Calculated properties

| compound | symmetry | functional | remark | energy of mixing from Pb4SSe2Te and Sn4SSe2Te in the Pmm2 structure [meV/atom] |
|---|---|---|---|---|
| orthorhombic SnPb$_{3}$SSe$_{2}$Te | #25 | DFT-HSE06 | doubtful: the cell and its end members may not have kept one structure | 0.140 |